First-principles data

The C_{i} defect in NiSi2 (#225) was studied in RPBE + defect scattering theory (remark: not checked against measurements; the real crystal may never be dilute in its defects), where its specific residual resistivity (dilute limit) equals 20.5 μΩ cm per at.%. Al on Cu's site in CuAl (C2/m) (the 4i Cu site whose nearest neighbor is Al at 2.49 Å, cell with β = 125°) was studied in PBEsol + defect scattering theory (remark: not checked against measurements), where its Tr(Δρ_0)/(3c) (c → 0) equals 2.78 μΩ cm per at.%.